Calculated properties

compound	symmetry	case	theory	remark	result
orthorhombic Ir$_7$Nb$_5$	Pmm2, No. 25	neutral Va$_{\mathrm{Ir}}$ (site 3 of 5), 24-atom cell	r2SCAN	-	average nearest-neighbor outward relaxation at the defect site -0.026 Å; maximum change in position of a host atom 0.128 Å
LaRhSn2	Cmcm	(100) surface, 11.3 Å film	SevenNet-l3i5 (machine-learned potential)	-	E$_{surf}$ 0.8 J m⁻²
(101)-oriented tetragonal FeIr$_2$Ti$_3$ surface	P4/mmm, No. 123	8.4 Å film	HSE06	doubtful: it includes the strain energy of another functional's geometry	E$_{surf}$ 2.9 J m⁻²
tetragonal Nb$_3$Ti	P4/mmm, No. 123	Sc$_{\mathrm{Nb}}$ (next to 4 Nb and 4 Ti), 8.33% Sc	r2SCAN	-	lattice parameter a 4.690 Å; c lattice constant 3.279 Å; mean dopant-site bond length (CN = 8) 2.966 Å; atomic volume change ΔΩ/Ω$_0$ 1.763 %
(11-20)-oriented rhombohedral AuBa$_2$IO$_2$ surface	R-3m, No. 166	8.7 Å film	rev-vdW-DF2	doubtful: it includes the strain energy of another functional's geometry	E$_{surf}$ 0.5 J m⁻²
rhombohedral Pd$_3$S$_2$Tl$_2$	R-3m, No. 166	neutral Va$_{\mathrm{S}}$, 28-atom cell	r2SCAN	-	density of states within about 0.4 eV of the Fermi energy 0.542 states/eV per atom
Fe3NiN	Pm-3m	-	optPBE-vdW	-	density of states within about 0.4 eV of the Fermi energy 1.158 states/eV per atom; near-E$_F$ spin polarization -39.47 %; largest local magnetic moment (spin contribution) 2.067 μB
PtSi2	Pnnm	(100) surface, 11.3 Å film	TM	doubtful: it includes the strain energy of another functional's geometry	E$_{surf}$ 2.3 J m⁻²
GeS$_5$Sc$_5$	-	(100)-oriented film, about 11 Å thick (on the ordered crystal's own axes), with Y for the outermost Sc	r2SCAN	-	density of states within about 0.2 eV of the Fermi energy 0.286 states/eV per atom
triclinic AlMn$_3$Te$_6$	P1, No. 1	Sb$_{\mathrm{Te}}$ (next to 5 Mn), 1 in 18	BEEF-vdW	-	density of states within about 0.4 eV of the Fermi energy 0.521 states/eV per atom; near-E$_F$ spin polarization -5.48 %; net spin magnetization integrated over the cell 28.63 μB; largest local magnetic moment (spin contribution) 3.479 μB
trigonal CGaNSc$_3$	P-3m1, No. 164	Cd$_{\mathrm{Ga}}$, 1 in 6	r2SCAN	-	density of states within about 0.4 eV of the Fermi energy 0.527 states/eV per atom
Mg6In8Ga	R-3	neutral In vacancy (next to 1 Ga, 7 In and 5 Mg), 30-atom cell, from the pure elements	rVV10	doubtful: it includes the strain energy of another functional's geometry	E$_{form}$ 0.0 eV
orthorhombic NbPd$_2$	Immm, No. 71	-	optB88-vdW	-	density of states within about 0.4 eV of the Fermi energy 0.623 states/eV per atom
chalcopyrite As$_2$BeGe	-	-	r2SCAN	-	c$_{33}$ 136.9 GPa; c$_{44}$ 70.21 GPa; Poisson's ratio (Hill) 0.200; polycrystalline longitudinal sound velocity 5.648 km s⁻¹; transverse wave speed c$_T$ in a polycrystalline solid 3.460 km s⁻¹; elastic Debye temperature θ$_D$ 420.3 K
trigonal Hf$_2$SSe$_5$Sn	P3m1, No. 156	neutral Va$_{\mathrm{Se}}$ (site 3 of 5), 36-atom cell	DD-r2SCANH	-	computed largest gap near E$_F$ 0.974 eV; computed energy of the lowest unoccupied state relative to the highest occupied state 0.974 eV
rhombohedral Hf$_2$Se$_6$V	R-3, No. 148	-	rev-vdW-DF2	-	density of states within about 0.4 eV of the Fermi energy 0.458 states/eV per atom; near-E$_F$ spin polarization 68.24 %; largest local magnetic moment (spin contribution) 1.258 μB
IrCo6Pt	P-6m2	neutral N interstitial, 24-atom cell	r2SCAN	doubtful	net spin magnetization integrated over the cell 37.12 μB
trigonal CN$_4$VW$_4$	P3m1, No. 156	neutral Va$_{\mathrm{W}}$ (site 4 of 4), 40-atom cell, from the pure elements	HSE06	doubtful: it includes the strain energy of another functional's geometry	E$_{form}$ -1.4 eV
wollastonite-type CaGeO$_3$	-	Sr$_{\mathrm{Ca}}$ (site 3 of 3), 1 in 6	r2SCAN+rVV10	doubtful: it includes the strain energy of another functional's geometry	energy of substitution 0.1 eV
(311)-oriented cubic Ra$_2$Sn surface	Fm-3m, No. 225	10.2 Å film	r2SCAN+SOC	-	density of states within about 0.2 eV of the Fermi energy 0.923 states/eV per atom
tetragonal GeYZr	I4/mmm, No. 139	As$_{\mathrm{Ge}}$, 1 in 10	AM05	doubtful: it includes the strain energy of another functional's geometry	energy of substitution -0.9 eV
trigonal In$_3$P$_2$Sb	P3m1, No. 156	neutral P$_{\mathrm{i}}$, 48-atom cell	HSE06	-	computed energy of the lowest unoccupied state relative to the highest occupied state 0.000 eV
(110)-oriented monoclinic Al$_2$Pd$_8$Sb surface	C2/m, No. 12	11.6 Å film	PET-MAD-S 1.6 (machine-learned potential)	-	E$_{surf}$ 1.6 J m⁻²
monoclinic LaN$_3$TaZr	P2$_1$/m, No. 11	P$_{\mathrm{N}}$ (4-fold site), 1 in 12	optPBE-vdW	-	energy of substitution 2.5 eV